Computed values

reduced-density amorphous InGaZnO4 (ρ = 5.24 g cm⁻³), O atom (bonded to 1 In and 2 Ga; 3.16 Å from the defect) at an O vacancy (charge +2; the missing O was bonded to 2 Ga and 1 Zn; nearest metals Ga at 2.2 Å, Zn at 2.3 Å, Ga at 2.6 Å, Zn at 3.0 Å and Ga at 3.3 Å) by r2SCAN meta-GGA (remark: such values missed their lab check; a learned potential made the glass; the structure isn't a minimum in HSE06; includes a lasting rearrangement of the glass) → ¹⁷O C_Q 6.43 MHz, quadrupolar asymmetry 0.86
gas-phase ion-pair formation e⁻ + SiPhCl2 → SiCl2⁻ + Ph⁺ + e⁻ by r2SCAN-D4//ωB97X-D3(BJ) (remark: not checked against measurements) → 0 K thermochemical limit for the reaction 9.44 eV
Rh2 Si2 Y1 (space group I4/mmm) by DFT (PBEsol) (remark: not checked against measurements) → AFS (sum of spin-up and spin-down) 20.1 Å⁻², mean Fermi velocity vF 5.78 ×10⁵ m/s, Fermi-level DOS per atom 0.450 states/(eV atom)
amorphous multicomponent oxide with In, Ga and Zn cations in a mole ratio of 2:1:3, O atom (of a hydroxyl; neighbours Zn at 2.16 Å (which has 6 O), In at 2.19 Å (5 O), Zn at 2.28 Å (5 O); H at 0.974 Å; 0.97 Å from the defect) at interstitial H (charge -1; as a hydroxyl; nearest metals Zn at 2.5 Å, Zn at 2.5 Å, Zn at 2.6 Å, In at 2.7 Å and In at 2.7 Å) by LAK ΔSCF on r2SCAN geometries (remark: a learned potential made the glass; metals trap two of the electrons, and in HSE06 such forms are almost never as stable as charge +1; includes a lasting rearrangement of the glass; without the cell's charged background, about 0.2 eV higher per unit of positive charge) → O 1s core-level binding energy shift relative to the O average in the defect-free film 0.97 eV
gas-phase reaction Zn(triaz)2 → Zn(triaz) + triaz, triaz: 1,3-diisopropyltriazenido by a collision-limit estimate on ωB97M-V//PBE0-D3(BJ) (remark: not checked against measurements) → common logarithm of an upper bound on the high-pressure-limit rate constant in s⁻¹ at 200 °C -18.8, common logarithm of an upper bound on the high-pressure-limit rate constant in s⁻¹ at 300 °C -11.7, common logarithm of an upper bound on the high-pressure-limit rate constant in s⁻¹ at 400 °C -6.7
gaseous Al2(NiPr2)2H4 in the saturated vapor over solid Al2(NiPr2)2H4, molecular crystal, space group C2/c, 2 formula units per primitive cell by rev-vdW-DF2 (remark: this method missed its lab check on differences between like compounds; melting and decomposition are ignored; this method overstates metal-organics' vapor pressures, on average over tenfold; a very soft mode may overstate the entropy and pressure; this functional's sublimation energies depend on the pseudopotentials) → vapour-phase mole fraction at the temperature where the vapour pressure reaches 1 Torr 1
amorphous SiO2 with 4.1 OH per nm², ZrCl4 adsorbed on a full inhibitor layer of (dimethylamino)trimethylsilane (bound by SiMe3(NMe2) + H* → SiC3H9* + C2H7N; 2.8 per nm²), 1.45 nm² cell, gas at 10 Pa by transition-state theory on ωB97M-V//r2SCAN+rVV10 (remark: not checked against measurements; one patch of a glass that a learned potential made; the slab has a lower form; with estimated vibrations) → lg θeq for molecular adsorption at 250 °C, with no reactions considered -7.0
Al1 Ni1 (space group Pm-3m), vacancy-mediated migration of Li, on Ni's site, paired with a vacancy of Ni by r2SCAN meta-GGA (remark: this method missed its lab check; an upper bound) → Q at fixed vacancy concentration 2.81 eV
amorphous multicomponent oxide with In, Ga and Zn cations in a mole ratio of 1:2:1, O atom (neighbours Ga at 1.86 Å (which has 3 O), Ga at 1.89 Å (5 O), Zn at 1.93 Å (4 O); 2.48 Å from the defect) at an O vacancy (charge 0; the missing O was bonded to 2 Ga and 1 Zn; nearest metals Ga at 1.5 Å, Ga at 1.6 Å, Zn at 2.1 Å, Zn at 3.4 Å and Ga at 3.5 Å), 1 eV broadening, energy scale calibrated to ZnO's measured peak by LAK with a full core hole on r2SCAN geometries (remark: not checked against measurements; a learned potential made the glass) → O K-edge absorption cross section at the 1st of 3 peaks 0.93 Mb, X-ray absorption cross-section σ at the 2nd of 3 O K-edge peaks 0.82 Mb, σ_peak (O K-edge XAS, peak 3 of 3) 0.54 Mb
reaction [Al(OH)3–OSi(OH)3]⁻(aq) + H3PO4(aq) (Al–O cleavage, Al silicate cluster model), 3 further explicit waters, etchant at 1 mol/L, a path on which the metal first binds the new group by LC-ωPBE-D3(BJ)/SMD//B3LYP-D4 (remark: this method missed its lab check; the metal has fewer neighbors than in many solids, so may react far more easily than its film; the metal may hold too few waters; ωB97M-V's barriers on metals are below measured ones; forms with a further bridge, which can be much lower, were left out) → Gibbs free energy barrier at 25 °C (largest rise from the reactants or any preceding minimum) 44.6 kJ mol⁻¹, log10 of the Eyring rate constant per bond (s⁻¹) at 25 °C and 1 M etchant 5.0
amorphous In-Ga oxide (In:Ga = 1:5), Ga atom (bonded to 5 O; 3.52 Å from the defect) at interstitial H (charge +1; as a hydroxyl; nearest metals Ga at 2.4 Å, Ga at 2.5 Å, In at 2.7 Å, Ga at 2.8 Å and Ga at 3.0 Å) by LAK on r2SCAN geometries (remark: such values missed their lab check; a learned potential made the glass) → ⁷¹Ga C_Q 19.7 MHz
wurtzite ZnO (space group P63mc), Ca on Zn's site by DD-RSH-CAM → r_min(Ca–O), charge state q = +2 2.12 Å, calcium displacement from the lattice site in the +2 charge state 0.80 Å, r_min(Ca–O), charge state q = 0 2.16 Å, calcium displacement from the lattice site in the 0 charge state 0.02 Å